r²SCAN-D4//ωB97X-D3(BJ) gives the gas-phase dissociative electron attachment e⁻ + BMe2F → BMeF + CH3⁻ (remark: not checked against measurements) a minimum energy thermochemically required for the reaction at 0 K of 4.32 eV. r²SCAN-D4//ωB97X-D3(BJ) gives the gas-phase DEA reaction GeBr2I2 + e⁻ → GeBr2I + I⁻ (remark: not checked against measurements) a minimum energy thermochemically required for the reaction at 0 K of -0.75 eV.